Calculations on Al4 Cr1 (space group Im-3m) with r2SCAN (remark: without LO-TO splitting) yield a maximum zone-center phonon frequency (no LO-TO splitting) of 419 cm^-1.
Calculations on Ba3NbSn2O9 (space group P-3m1) with MACE-MPA-0 (machine-learned potential) (remark: without LO-TO splitting) yield a maximum zone-center phonon frequency (no LO-TO splitting) of 562 cm^-1.
Calculations on ordered InP0.4As0.6 (space group I-4m2) with r2SCAN (remark: without LO-TO splitting) yield a maximum zone-center phonon frequency (no LO-TO splitting) of 319 cm^-1.
Calculations on Bi2OS2 (space group P4/nmm) with rVV10 (remark: without LO-TO splitting) yield a maximum zone-center phonon frequency (no LO-TO splitting) of 446 cm^-1.
Calculations on Hf2 O8 Si1 Ti1 (space group I-4m2) with PBEsol (remark: without LO-TO splitting) yield a maximum zone-center phonon frequency (no LO-TO splitting) of 953 cm^-1.
Calculations on S2 Se4 Sn2 Ti1 (space group P-3m1) (+3% biaxial strain in the (0001) plane, other dimensions held) with MACE-MPA-0+D3(BJ) (machine-learned potential) (remark: without LO-TO splitting) yield a maximum zone-center phonon frequency (no LO-TO splitting) of 268 cm^-1.
Calculations on ordered Cs2Te0.5Se0.5S2 (space group Cm) with PBEsol (remark: without LO-TO splitting) yield a maximum zone-center phonon frequency (no LO-TO splitting) of 355 cm^-1.
Calculations on Sr2BeSb2 (space group Cmc21) with PBEsol (remark: without LO-TO splitting) yield a maximum zone-center phonon frequency (no LO-TO splitting) of 481 cm^-1.
Calculations on Fe1 Ge1 Ru1 Ti1 (space group F-43m) (-1.5% uniaxial strain along [001]) with PET-OMat-S (machine-learned potential) (remark: without LO-TO splitting) yield a maximum zone-center phonon frequency (no LO-TO splitting) of 275 cm^-1.
Calculations on Ag2 Pd1 S2 (space group Cmc21) (on the lattice of Na2PdS2) with r2SCAN (remark: without LO-TO splitting) yield a maximum zone-center phonon frequency (no LO-TO splitting) of 316 cm^-1.
With HSE06, we obtain for Ru3Zn (space group P-6m2) (remark: doubtful: differences from other cells or methods may come from unequal k-meshes, smearings or other settings; without LO-TO splitting) a maximum zone-center phonon frequency (no LO-TO splitting) of 285 cm^-1.
With r2SCAN, we obtain for ordered In0.5Al0.25Ga0.25P0.5Sb0.5 (space group Cm) (remark: without LO-TO splitting) a maximum zone-center phonon frequency (no LO-TO splitting) of 363 cm^-1.